Calculated properties

KNdTe₂(0001) (R3̄m) on top of InSe(0001) (P6̄m2) | r2SCAN+rVV10 | interfacial work of separation 0.20 J m⁻² | shortest film–substrate distance 3.18 Å | interfacial dipole -1.80 eV
V(110)/MoC(101̄1) | r2SCAN+rVV10 | interfacial distance 1.75 Å
Mo₂N(001) (I4₁/amd) on top of C(111) (Fd3̄m) | r2SCAN+rVV10 with HSE06 band edges (remark: this method failed a lab check: a barrier's change between two metals on one substrate) | φ_Bn 4.43 eV | φ_Bp 0.88 eV
YRh/H-terminated diamond(100) stack | r2SCAN meta-GGA | interfacial energy 1.47 J m⁻²
Rh(001) on PtCoO2(11−20) (delafossite structure) | r2SCAN+rVV10 | interfacial work of separation 2.99 J m⁻² | W_ad (capped at 2γ_metal) 2.99 J m⁻² | Young–Dupré contact angle 92 ° | interfacial distance 1.98 Å
Mg₂Er/AlN(0001̄) stack | r2SCAN with HSE06 band edges (remark: this method failed its lab check; 4f levels left out) | φ_Bn 1.89 eV | φ_Bp 3.72 eV
AlGaN (12.5% Al)/InAlN (12.5% In), pseudomorphic on GaN(0001) | HSE06 + spin-orbit coupling | conduction band step from Al₀.₁₂₅Ga₀.₈₇₅N to In₀.₁₂₅Al₀.₈₇₅N 0.496 eV | calculated energy gap of Al₀.₁₂₅Ga₀.₈₇₅N 3.466 eV | calculated energy gap of In₀.₁₂₅Al₀.₈₇₅N 4.338 eV
InGaP (25% In)/GaPSb (18.75% Sb), pseudomorphic on AlP₀.₈₇₅Sb₀.₁₂₅(001) | HSE06 + spin-orbit coupling | conduction band step from In₀.₂₅Ga₀.₇₅P to GaP₀.₈₁₂₅Sb₀.₁₈₇₅ -0.058 eV | valence band step from GaP₀.₈₁₂₅Sb₀.₁₈₇₅ to In₀.₂₅Ga₀.₇₅P -0.454 eV | calculated energy gap of In₀.₂₅Ga₀.₇₅P 2.171 eV | calculated energy gap of GaP₀.₈₁₂₅Sb₀.₁₈₇₅ 1.659 eV